MACE-MPA-0 (machine-learned potential) run on NiPdFeMn (P3m1) finished: Hill shear modulus = 53.40 GPa, Hill Young's modulus E_H = 138.8 GPa, elastic stiffness coefficient c11 = 169.0 GPa, elastic stiffness coefficient c12 = 87.61 GPa, elastic stiffness coefficient c13 = 61.51 GPa, elastic stiffness coefficient c33 = 296.8 GPa
LDA run on TaIrO4 (Pmn21) (remark: doubtful: it includes the strain energy of another functional's geometry) finished: ΔH_f = -2.27 eV/atom